Within PET-OMat-S (machine-learned potential), monoclinic BaSr2CaSeS3 (space group Pm) is found to have a V/N of 29.2 Å3/atom.
Within BLYP, In3AlP3Bi (space group Cm) (remark: doubtful: it includes the strain energy of another functional's geometry) is found to have a formation enthalpy of -0.24 eV atom⁻¹.
Y2Co2CSi2 (space group C2/m) (at 1.5 GPa) was studied in HISS, where its calculated energy gap equals 0.00 eV.
VGaF6 (space group R-3) (+1.5% biaxial strain in the (0001) plane) was studied in HSE12s, where its V/N equals 13.0 Å3/atom.
Within HSE06 hybrid DFT, trigonal SrIr2P2 (space group P3221) is found to have a V/N of 18.3 Å3/atom.
Within r2SCAN meta-GGA, tetragonal TiSiC2 (space group P-4m2) (+1.6% uniaxial strain along [100]) (remark: without LO-TO splitting) is found to have a top zone-centre optical mode of 763 1/cm.
Within HSE06 hybrid DFT, tetragonal MnCo2Sn (space group P4/mmm) is found to have an average DOS within approximately ±0.4 eV of the Fermi level of 0.440 states/eV per atom, a spin polarization near the Fermi level of -34.63 % and a largest local spin magnetic moment μ_spin of 4.062 μ_B. When MnCo2Sn (L2_1, Fm-3m) is measured, the ordered moment is 3.6 μB (for Mn).
cubic CuAu3Sn4Sb4 (space group P-43m) was studied in r2SCAN+rVV10 (remark: doubtful: it includes the strain energy of another functional's geometry), where its formation enthalpy equals 0.04 eV atom⁻¹.